Calculated properties

Si–Cl bond scission by OH⁻(aq) in the Si(SiH3)3–Cl cluster representing a halogen-etched Si surface, no added explicit waters, c(etchant) = 1 mol dm⁻³, adduct-free direct pathway by DLPNO-CCSD(T)/CBS//B3LYP-D4 plus ωB97M-V/SMD solvation (remark: this method missed its lab check; the change with temperature is unreliable; rough, as its top isn't a saddle; with so few waters the barrier may be far off) → log10(k_Eyring/s⁻¹) per bond at 80 °C with 1 mol/L etchant 8.6